DFT results

Within r2SCAN+D4, InGa4PAs4 (R3m) (+1.5% biaxial strain in the (0001) plane, other dimensions held) is found to have a ΔE vs. the undeformed cell of 5.613 meV per atom and an average in-plane stress (tensile positive) of 2.506 GPa.
AlAsGa₄P₄ (Imm2) (+0.8% biaxial strain in the (010) plane) was studied in GFN1-xTB (tight binding), where its ΔE vs. the undeformed cell equals 1.212 meV per atom and its average in-plane stress (tensile positive) equals 1.071 GPa.
InOSn₃ (Pm3̄m) (-2% biaxial strain in the (001) plane) was studied in DFT-HSE06 (remark: doubtful), where its ΔE vs. the undeformed cell equals 6.868 meV per atom.
Within DFT (LDA), c-AsB (+1.6% uniaxial strain along [110], other dimensions held) is found to have a ΔE vs. the undeformed cell of 3.403 meV per atom and a uniaxial stress (+ tensile, − compressive) of 5.174 GPa.
B1 HfN (-1% biaxial strain in the (111) plane) was studied in PET-OMat-S (machine-learned potential), where its ΔE vs. the undeformed cell equals 2.876 meV per atom and its average in-plane stress (tensile positive) equals -4.038 GPa.
ilmenite-type O₃TiZn (+2.25% uniaxial strain along [0001]) was studied in DFT-r2SCAN, where its ΔE vs. the undeformed cell equals 3.547 meV per atom and its uniaxial stress (+ tensile, − compressive) equals 4.925 GPa.
Within GFN1-xTB (tight binding), α-N₄Si₃ (+1.5% biaxial strain in the (11-20) plane) is found to have a ΔE vs. the undeformed cell of 5.611 meV per atom and an average in-plane stress (tensile positive) of 5.149 GPa.
Within r2SCAN+D3(BJ), TeSe2 (C2) (-2.25% biaxial strain in the (010) plane, other dimensions held) is found to have a ΔE vs. the undeformed cell of 7.283 meV per atom and an average in-plane stress (tensile positive) of -1.834 GPa.
Within HSE12s, rock-salt SnSe (Fm-3m) (+1.2% uniaxial strain along [110]) is found to have a ΔE vs. the undeformed cell of 0.728 meV per atom and a uniaxial stress (+ tensile, − compressive) of 0.725 GPa.
As₂Bi₄Se₃ (P3̄m1) (-3% uniaxial strain along [1-100], other dimensions held) was studied in r2SCAN+D3(BJ), where its ΔE vs. the undeformed cell equals 8.675 meV per atom and its uniaxial stress (+ tensile, − compressive) equals -3.410 GPa.
Within DFT-r2SCAN, BN (F-43m) (+1.2% uniaxial strain along [111]) is found to have a ΔE vs. the undeformed cell of 2.432 meV per atom and a uniaxial stress (+ tensile, − compressive) of 11.55 GPa.
Within DFT-r2SCAN, tetragonal PtS (-0.8% biaxial strain in the (110) plane) is found to have a ΔE vs. the undeformed cell of 1.136 meV per atom and an average in-plane stress (tensile positive) of -1.214 GPa.